First-principles data

Within r2SCAN+rVV10 on rev-vdW-DF2 geometries, an ordered monolayer of the silanetriol C7H10O3Si (O-H* + R-Si(OH)3 → O-Si(OH)2R* + H2O, R = benzyl) on hydroxylated α-quartz SiO$_2$(0001) (9.7 geminal silanols/nm²) (2-molecule cell, 4.87 molecules/nm²) (remark: not checked against measurements; the silanes aren't cross-linked; includes a rearrangement of the surface) is found to have a reaction energy per molecule (from the uncoated surface and the gas, negative if favourable) of -0.79 eV.

the gas-phase formation of Mo(CH$_3$O)$_2$F$_4$ and HF from Mo(CH$_3$O)F$_5$ and CH$_3$OH by protonolysis was studied in r2SCAN-D4//ωB97X-D3(BJ) (remark: the same calculation in ωB97M-V missed its lab check on transition metals' reaction enthalpies), where its reaction enthalpy at 298 K equals -22.6 kJ/mol.

Within HSE06 at r2SCAN's lattice, the N–Ge complex (N$_{\mathrm{i}}$–Ge$_{\mathrm{Ga}}$) in alpha-GaN (charge +1, C1 but nearly Cs symmetry, local vibrational mode: the 2nd highest of 4, an asymmetric Ge-N-Ga stretch) is found to have a harmonic wavenumber of 815 cm-1.

Within HSE06 hybrid DFT, an O vacancy near the interface of Al2O3 on As-terminated In0.5Ga0.5As(001) (2.1 Å into the amorphous Al2O3 from interface 2, the lower As-terminated (001) face of In0.5Ga0.5As against Al2O3, at a site bonded to 3 Al) (remark: one site in one model; shallow levels aren't counted) is found to have a stable charge across the gap of In0.5Ga0.5As of 0.00 e.

SiF$_4$* → SiF$_3$* + F* on Si-terminated Mo$_3$Si(110) with 14.8 Si/nm² preadsorbed (supercell area of 1.35 nm²) was studied in RPBE//rev-vdW-DF2 (remark: the surface itself rearranges; the layer rearranges into a higher form than its reference, and a lower one may exist; an adsorbed state may be short-lived; the layer has a lower arrangement that the search missed), where its reverse activation barrier from the separately adsorbed products equals 1.83 eV.

Within PBE0-D3(BJ)//ωB97X-D3(BJ), the gas-phase reaction Hf(CH3O)(MeCp)2(CH3) + Si(O)(OSiH3)2 → Hf(OSi(OSiH3)2(cyclo[C(CH3)CHCHCHCH]))(CH3O)(MeCp)(CH3) (second reactant: a molecular model of a silanone, which is an Si=O; surface modeled: silica) (remark: not checked against measurements) is found to have an activation enthalpy at 298 K (from separated reactants, singlet path) of 12.2 kJ/mol.

Mg/Ta-substituted SrZrO$_3$ in the perovskite structure (1 Zr-site Mg and 2 Zr-site Ta per 8 f.u.) (most favorable arrangement found, cell and ions relaxed, space group P-1, referred to pseudo-cubic axes a ≤ b ≤ c) was studied in r2SCAN+rVV10 (remark: this method missed its lab check), where its soft-mode frequency along a equals 164 cm-1, its soft-mode frequency along b equals 145 cm-1, its soft-mode frequency along c equals 139 cm-1, its soft-mode share of the ionic permittivity along a equals 0.13, its soft-mode share of the ionic permittivity along b equals 0.16 and its soft-mode share of the ionic permittivity along c equals 0.15.

NiCl on nickel-terminated δ-Ni$_2$Si(100) (axes b < a < c) with a pre-existing hydrogen coverage of 11.5 atoms per nm² (supercell area of 1.05 nm²) was studied in rev-vdW-DF2, where its shortest bond from adsorbate Ni to surface Si equals 2.27 Å, its shortest bond from adsorbate Ni to surface Ni equals 2.52 Å, its shortest bond from adsorbate Cl to surface Ni equals 2.45 Å and its Ni-Cl bond length within the adsorbate equals 2.32 Å.

Substitutional Se on the O site (Se$_{\mathrm{O}}$) in HfZrO$_4$ (hafnium zirconium oxide) in P-1, no. 2 (ordered alloy, Wyckoff position 2i with 1 Hf, 2 Zr and 1 O neighbors at an average distance of 2.20 Å) was studied in r2SCAN meta-GGA, where its distance from the Se atom to its nearest neighbour, O (charge +6) equals 1.74 Å, its displacement of the Se atom from the lattice site (charge +6) equals 1.84 Å, its distance from the Se atom to its nearest neighbour, O (charge +4) equals 1.81 Å, its displacement of the Se atom from the lattice site (charge +4) equals 1.85 Å, its distance from the Se atom to its nearest neighbour, O (charge +2) equals 1.99 Å and its displacement of the Se atom from the lattice site (charge +2) equals 1.44 Å.

Within r2SCAN meta-GGA, F on O's site in amorphous InGaZnO4 (cooled at 3 K/ps) (at an O site originally bonded to Ga at 1.87 Å, Zn at 2.06 Å, In at 2.12 Å) (remark: a learned potential made the glass; not checked against measurements; one site in one model; includes a lasting rearrangement of the glass) is found to have a Fermi level, counted upwards from the conduction band minimum, at which the ion takes two electrons and parts into a neutral O vacancy and a distant ion (charge +1) of 0.68 eV.

The vacancy–S complex (V$_{\mathrm{P}}$–S$_{\mathrm{P}}$) in zinc-blende InP in F-43m, no. 216 (charge +1, spin 1/2, about C1 symmetry, nucleus: P with 4 In at 2.54 to 2.58 Å, 6.43 Å from the atom with the most spin) was studied in DD-PBE0 on HSE06 geometries (remark: this charge is never the stable one), where its net spin on the atom (in its Voronoi cell) equals 0.052 electrons.

interstitial O near a-SiO$_2$ on a-InGaZnO$_4$, model 2 (in a-InGaZnO$_4$, 4.0 Å from interface 2, bonded to 2 In + 1 Zn for q = +1 and 2 In + 1 Zn for q = -2) was studied in TASK (remark: one site in one model; a metastable level in HSE06; the glass itself may hold the carrier; the defect moves or rebonds away from this site; not converged with the cell's size; its depth differs with its charge; the same calculation in HSE06 missed its lab check), where its transition level above valence band of amorphous InGaZnO4 (-1/-2) equals 0.28 eV.